First-principles data

Ca<sub>2</sub>Fe<sub>2</sub>PbO<sub>7</sub> (space group #36) / r²SCAN / magnetic moment per atom: 0.00 μ_B/atom
tungsten disulphide (space group #194), +2.4% biaxial strain in the (0001) plane / PBEsol0 / calculated band gap: 1.94 eV; vs experimental value: unstrained WS2 (P63/mmc): band gap 1.4 eV (bulk, indirect)
MoCo (space group #166), -1.5% biaxial strain in the (0001) plane / GGA-PBE / average DOS within approximately ±0.4 eV of the Fermi level: 1.103 states/eV per atom / highest spin moment of any atom: 0.946 μB / strain energy per atom: 9.931 meV/atom / half-trace of the in-plane stress tensor (compression negative): -8.318 GPa
ordered Mg<sub>0.25</sub>Zn<sub>0.75</sub>O (space group #6), -0.75% biaxial strain in the (010) plane / r²SCAN / lattice parameter a: 5.531 angstrom / b-axis lattice constant: 3.252 angstrom / lattice parameter c: 10.62 angstrom / density: 5.026 g cm⁻³ / average nearest-neighbour interatomic distance: 1.963 angstrom / shortest Mg–neighbor distance in the first coordination shell: 1.953 angstrom
KMgYN<sub>2</sub> (space group #115), at 3 GPa / GGA-PBEsol / lowest zone-center optical phonon frequency (negative if imaginary): 63.46 cm^-1 / mean clamped-ion dielectric constant: 4.866 / n<sub>∞</sub> (orientational average): 2.206
HfCrN<sub>2</sub> (space group #164), on the lattice of HfMoN2 / LDA / average DOS within approximately ±0.2 eV of the Fermi level: 0.715 states/eV per atom / Fermi-surface average of v<sub>F</sub>: 2.559 10⁵ m/s / spin polarization near the Fermi level: 17.23 % / highest spin moment of any atom: 1.381 μB
HfCoNiSi<sub>2</sub> (space group #119) / r2SCAN+rVV10 (remark: doubtful) / volume per atom: 13.2 Å³/atom
gallium(III) nitride (space group #194) / LDA / mean clamped-ion dielectric constant: 8.547 / n<sub>∞</sub> (orientational average): 2.924 / birefringence n<sub>∥</sub> − n<sub>⊥</sub> relative to the optic axis: 0.124; vs experimental value: GaN (hexagonal, P63mc): refractive index 2.4; GaN (wurtzite, P63mc): electronic permittivity 5.35 (high-frequency)
C49 titanium disilicide, +4.5% shear strain between [100] and [010] / LDA / average nearest-neighbour interatomic distance: 2.467 angstrom / shortest Si–neighbor distance in the first coordination shell: 2.381 angstrom / distance from Si to its farthest first-shell neighbor: 3.125 angstrom
KCuVN2 (space group P-4m2), +1% uniaxial strain along [110] / GGA-PBE / magnetic moment per atom: 0.18 μ_B/atom
NaLiLa<sub>2</sub>Sn<sub>4</sub>O<sub>12</sub> (space group #6) / HSE / calculated band gap: 3.79 eV
Ti3Ir3GeSi2 (space group P-62m) / GGA-PBE / average DOS within approximately ±0.2 eV of the Fermi level: 0.675 states/eV per atom